| Formula | Case | Functional | Remark | Result |
|---|---|---|---|---|
| the reaction CH3C(O)CHCHCHCH* + O* → CH3C(O)CHCHCHC* + OH* on Ru(0001) | - | harmonic transition-state theory on rev-vdW-DF2 | this method missed its lab check on barriers; close to its periodic image, so may depend on the cell's size | log10 of the forward rate constant in s⁻¹ (200 °C, per site at unit coverages) -0.9; log10 of the forward rate constant in s⁻¹ (300 °C, per site at unit coverages) 1.6; log10 of the forward rate constant in s⁻¹ (400 °C, per site at unit coverages) 3.4; log10 of the backward rate constant in s⁻¹ (300 °C, per site at unit coverages) 5.2 |
| interstitial Na in amorphous SrTiO₃ | +1 charge state, Fermi level at the middle of the gap, averaged over supercells using the most stable site in each | HSE06 on r2SCAN geometries | not checked against measurements; a learned potential made the glass | solution energy (against a free Na atom) -2.77 eV |
| SnH(OH)₂ + H⁺ + 2e⁻ channel in the electron ionization of gas-phase SnH₂(OH)₂ | - | B2GP-PLYP-D3(BJ)//ωB97X-D3(BJ) | not checked against measurements | thermochemical threshold energy at 0 K 16.58 eV |
| low-cristobalite SiO₂(101) surface with 4.9 F per 100 Å² | etch step (*O)2SiF2 + COF2(g) → (*O)SiF3 + *OCOF (COF2 breaking the Si-O back bond; once the site has reacted with 1 HF), periodic slab with a lateral area of 1.63 nm² | RPBE//r2SCAN+rVV10 | not checked against measurements | adsorption energy before reaction (negative if bound) 0.21 eV; reaction energy (from the separated reactants to the product) 0.71 eV; reaction energy (from the separated reactants to the product, at the best site found) 0.31 eV |
| gaseous Cu(hfac)2(AsH3) | hfac: hexafluoroacetylacetonato | PBE0-D3(BJ) | - | Cu-O distance (centre to ligand) 1.926 Å; Cu-As distance (centre to ligand) 2.951 Å; intrinsic atomic orbital charge on the central Cu 1.30 e; Bader charge on the central Cu 1.26 e |
| a single Mo adatom on Mo(110) with Ru in a quarter of its top layer | - | DFT (PBEsol) | the same calculation in r2SCAN+rVV10 missed its lab check on metal adatoms; the added element's arrangement is assumed | adsorption energy from the free atom (negative if bound) -6.097 eV |
| a 5-layer stack of BN in Ab Bc Ca Ab Ba stacking | sites lettered from the bottom, anions in capitals | rev-vdW-DF2 | not checked against measurements | mean electrostatic potential at layer 2's atoms minus layer 1's (from the bottom) 163.0 mV; mean electrostatic potential at layer 3's atoms minus layer 2's (from the bottom) 143.0 mV; mean electrostatic potential at layer 4's atoms minus layer 3's (from the bottom) 137.9 mV; mean electrostatic potential at layer 5's atoms minus layer 4's (from the bottom) -24.3 mV |
| elementary step Si₃H₈* → SiH₃SiH₂* + SiH₃* on Si-terminated IrSi(011) (b < a < c setting) | - | RPBE//rev-vdW-DF2 | it probably has a faster way to split; only an estimate, as no saddle converged; the reactant is unbound in this method, so this means little | activation barrier from the adsorbed reactant 0.28 eV |
| hcp Ru(0001) / 4 atomic planes of bcc Ta(110) / hcp Ru(0001) junction | lowest layer named first, shared in-plane supercell holding 11:9:11 surface cells, peak strain 0.1%, angle between close-packed rows across the lower interface 5°, across the upper 5° | r2SCAN meta-GGA | an idealized interface | interlayer spacing (between the lower Ru and the Ta) 2.28 Å; shortest Ru-Ta distance (between the lower Ru and the Ta) 2.57 Å |
| amorphous ternary oxide containing gallium and zinc in a mole ratio of 5 to 1 | Ga atom (bonded to 4 O at 1.84 to 1.97 Å), sample 2, generated by quenching, no defect introduced | HSE06 on r2SCAN geometries | such values missed their lab check; a learned potential made the glass; the sign means little, as η is near 1 | quadrupole coupling C_Q of ⁷¹Ga -21.6 MHz |
| Zr₆₁Ni₃₉, amorphous phase | without spin polarization | r2SCAN meta-GGA | not checked against measurements; a learned potential made the glass | density 7.21 g/cm³; density of states at the Fermi level 0.94 states/(eV atom) |
| O₂(ads) → 2 O(ads) on Rh(111) with 11.9 preadsorbed O atoms per nm² | simulation cell of 1.01 nm² in the surface plane | harmonic transition-state theory on RPBE//rev-vdW-DF2 | the reactant is unbound in this method, so this means little | log10 of the forward rate constant in s⁻¹ (200 °C) 8.3; log10 of the forward rate constant in s⁻¹ (300 °C) 9.1; log10 of the forward rate constant in s⁻¹ (400 °C) 9.7 |
| electron-impact cracking of ReO₂F₃ gas to ReOF₃⁺ + O + 2e⁻ | - | PBE0-D3(BJ)//ωB97X-D3(BJ) | not checked against measurements | thermochemical threshold energy at 0 K 15.22 eV |
| the Σ43 (556)[1-10] symmetric tilt grain boundary in bcc W | - | PBEsol + Landauer transport | the same calculation in r2SCAN missed its lab check | specific resistance 1.11 fΩ m²; mean electron reflection probability 50.9 %; Landauer conductance per area 0.4564 ×10¹⁵ S/m² |
| amorphous InGaZnO₄ quenched at 3 K/ps | In atom (bonded to 6 O; 2.61 Å from the defect) at interstitial H (charge +1; as a hydroxyl; nearest metals In at 2.6 Å, Zn at 2.6 Å, In at 2.6 Å, Ga at 2.7 Å and Zn at 2.9 Å) | HSE06 on r2SCAN geometries | such values missed their lab check, which had only other elements; a learned potential made the glass; includes a lasting rearrangement of the glass | quadrupole coupling C_Q of ¹¹⁵In -192 MHz |
| Fe single atom on pristine 1H-phase MoS₂ monolayer, free-standing | at the first-order saddle point of the penetration path | r2SCAN+rVV10 | - | distance from the sheet's mid-plane 0.00 Å; Bader charge of Fe 0.56 e; Hirshfeld moment of Fe 1.72 μB; net spin moment 2 μB; shortest Fe-Mo distance 2.23 Å; shortest Fe-S distance 2.37 Å |